Computed values

Task: estimate the hybrid DFT (HSE06) result for F on O's site next to Sc on Hf's site in HfO2 [Pca21] (charge -1, spin 1/2, on the O site with 3 Hf at a mean 2.10 Å, about C1 symmetry, nucleus: Hf with 7 O at 2.05 to 2.23 Å, 3.41 Å from the atom with the most spin) (remark: this charge is never the stable one; the electron may be partly the host's own).
Answer: net spin on the atom (in its Voronoi cell) 0.019 electrons, net s spin on the atom (in its PAW sphere) 0.001 electrons and net d spin on the atom (in its PAW sphere) 0.018 electrons

Q: What does hybrid DFT (HSE06) give for a pair made of Si incorporated on the Ga sublattice and the P vacancy (Si(Ga)–V(P)) in 3C-gallium(III) phosphide (charge -1, spin 1/2, about C1 symmetry, nucleus: P with 4 Ga at 2.35 to 2.40 Å, 2.4 Å from the atom with the most spin, mean of 2 alike) (remark: a lower, rearranged state exists)?
A: The net spin on the atom (in its Voronoi cell) is 0.042 electrons, the net s spin on the atom (in its PAW sphere) is 0.005 electrons, the net p spin on the atom (in its PAW sphere) is 0.018 electrons and the net d spin on the atom (in its PAW sphere) is 0.002 electrons.

Q: What does PBEsol on HSE06 geometries give for a pair made of Hf incorporated on the Si sublattice and Hf incorporated on the Si sublattice (Hf(Si)–Hf(Si)) in quartz (silicon dioxide) [No. 154] (charge +1, spin 1/2, about C1 symmetry, nucleus: Si with 4 O at 1.61 Å, 4.22 Å from the atom with the most spin)?
A: The net spin on the atom (in its Voronoi cell) is 0.000 electrons.

Q: What does DD-PBE0 on HSE06 geometries give for Au on Si's site in zinc-blende SiGe [F-43m] (an ordered alloy, charge 0, spin 1/2, about Cs symmetry, nucleus: Ge with 3 Si at 2.35 to 2.39 Å and 1 Au at 2.43 Å, 4.06 Å from the atom with the most spin) (remark: not the lowest state that a search found; the ground state is unsure; sensitive to the k-mesh)?
A: The net spin on the atom (in its Voronoi cell) is 0.034 electrons.